We ran DD-r2SCANH with spin-orbit coupling on Ni$_{3}$Sb$_{4}$Th$_{3}$ (I$\bar{4}$3d) and found that its DD-r2SCANH minimum direct gap minus fundamental gap is 0.18 eV.

When IO$_{7}$Ta$_{3}$ (Cmcm) is calculated with DD-r2SCANH with spin-orbit coupling, the DD-r2SCANH minimum direct gap minus fundamental gap is 0.17 eV.

We ran DD-r2SCANH with spin-orbit coupling on Al$_{2}$As$_{4}$GeMg (I$\bar{4}$2m) and found that its DD-r2SCANH minimum direct gap minus fundamental gap is 0.35 eV.

We ran DD-r2SCANH with spin-orbit coupling on CdHfO3 (Pnma) and found that its DD-r2SCANH minimum direct gap minus fundamental gap is 0.00 eV.

When Al$_{2}$C$_{11}$O$_{6}$Sc$_{2}$Si$_{11}$ (P3m1) is calculated with DD-r2SCANH, the DD-r2SCANH minimum direct gap minus fundamental gap is 0.39 eV.

We ran DD-r2SCANH with spin-orbit coupling on BaSnAs2 (C2/c) and found that its DD-r2SCANH minimum direct gap minus fundamental gap is 0.00 eV.

We ran DD-r2SCANH with spin-orbit coupling on Al$_{4}$Ga$_{2}$O$_{9}$ (P$\bar{3}$c1) and found that its DD-r2SCANH minimum direct gap minus fundamental gap is 0.04 eV.

When sulvanite-type copper vanadium telluride is calculated with DD-r2SCANH with spin-orbit coupling, the DD-r2SCANH minimum direct gap minus fundamental gap is 0.34 eV.

We ran DD-r2SCANH with spin-orbit coupling on Ba$_{3}$Pb$_{6}$Se$_{7}$Te$_{2}$ (P$\bar{3}$1m) and found that its DD-r2SCANH minimum direct gap minus fundamental gap is 0.00 eV.

We ran DD-r2SCANH with spin-orbit coupling on Ge$_{2}$O$_{6}$Si (P4$_{2}$/mnm) and found that its DD-r2SCANH minimum direct gap minus fundamental gap is 0.00 eV.

We ran DD-r2SCANH with spin-orbit coupling on NaInAl2Se4 (I422) and found that its DD-r2SCANH minimum direct gap minus fundamental gap is 0.00 eV.

When dysprosium oxide (Dy$_{2}$O$_{3}$) (Pbcn) is calculated with DD-r2SCANH (remark: 4f levels left out), the DD-r2SCANH minimum direct gap minus fundamental gap is 0.00 eV.

When HfO$_{8}$Ta$_{2}$Zn (C2/c) is calculated with DD-r2SCANH with spin-orbit coupling, the DD-r2SCANH minimum direct gap minus fundamental gap is 0.18 eV.

We ran DD-r2SCANH with spin-orbit coupling on LaO$_{6}$SbTi (P2/m) and found that its DD-r2SCANH minimum direct gap minus fundamental gap is 0.02 eV.

When Al$_{3}$Sb$_{3}$Te$_{2}$Zn$_{2}$ (Cmc2$_{1}$) is calculated with DD-r2SCANH with spin-orbit coupling, the DD-r2SCANH minimum direct gap minus fundamental gap is 0.00 eV.

When Cu$_{2}$S$_{4}$SrTh (P2/m) is calculated with DD-r2SCANH with spin-orbit coupling, the DD-r2SCANH minimum direct gap minus fundamental gap is 0.09 eV.

When BiF$_{13}$O$_{3}$Zn$_{7}$ (P$\bar{1}$) is calculated with DD-r2SCANH with spin-orbit coupling, the DD-r2SCANH minimum direct gap minus fundamental gap is 0.03 eV.

When B$_{2}$HfO$_{5}$ (P2$_{1}$/c) is calculated with DD-r2SCANH with spin-orbit coupling, the DD-r2SCANH minimum direct gap minus fundamental gap is 0.14 eV.

We ran DD-r2SCANH with spin-orbit coupling on O$_{11}$V$_{2}$W$_{2}$ (P$\bar{1}$) and found that its DD-r2SCANH minimum direct gap minus fundamental gap is 0.11 eV.

When Mg2Zn2Ta2O9 (P-3c1) is calculated with DD-r2SCANH with spin-orbit coupling, the DD-r2SCANH minimum direct gap minus fundamental gap is 0.23 eV.

We ran DD-r2SCANH with spin-orbit coupling on ordered BeTe$_{0.25}$Se$_{0.75}$ (Pmn2$_{1}$) and found that its DD-r2SCANH minimum direct gap minus fundamental gap is 0.03 eV.

When B$_{3}$GeNa (R$\bar{3}$m) is calculated with DD-r2SCANH with spin-orbit coupling, the DD-r2SCANH minimum direct gap minus fundamental gap is 0.26 eV.

We ran DD-r2SCANH with spin-orbit coupling on tetragonal lead tungstate and found that its DD-r2SCANH minimum direct gap minus fundamental gap is 0.12 eV.

When ZnGa2SnN4 (Pmn21) is calculated with DD-r2SCANH with spin-orbit coupling, the DD-r2SCANH minimum direct gap minus fundamental gap is 0.00 eV.

When AlBaP$_{3}$Th (Cmcm) is calculated with DD-r2SCANH with spin-orbit coupling, the DD-r2SCANH minimum direct gap minus fundamental gap is 0.17 eV.

We ran DD-r2SCANH with spin-orbit coupling on AgBi$_{4}$Li$_{3}$Se$_{8}$ (R$\bar{3}$m) and found that its DD-r2SCANH minimum direct gap minus fundamental gap is 0.45 eV.

When HfHgN$_{2}$ (R$\bar{3}$m) is calculated with DD-r2SCANH with spin-orbit coupling, the DD-r2SCANH minimum direct gap minus fundamental gap is 0.99 eV.

We ran DD-r2SCANH on MgTiN2 (Pnma) and found that its DD-r2SCANH minimum direct gap minus fundamental gap is 0.00 eV.

We ran DD-r2SCANH with spin-orbit coupling on TaAsO4 (P21/c) and found that its DD-r2SCANH minimum direct gap minus fundamental gap is 0.20 eV.

We ran DD-r2SCANH with spin-orbit coupling on Ba$_{3}$P$_{2}$S$_{7}$ (P6$_{3}$) and found that its DD-r2SCANH minimum direct gap minus fundamental gap is 0.02 eV.

We ran DD-r2SCANH on Mg2SiO4 (Cmc21) and found that its DD-r2SCANH minimum direct gap minus fundamental gap is 0.00 eV.

When IrLa$_{3}$O$_{6}$ (R$\bar{3}$) is calculated with DD-r2SCANH with spin-orbit coupling, the DD-r2SCANH minimum direct gap minus fundamental gap is 0.03 eV.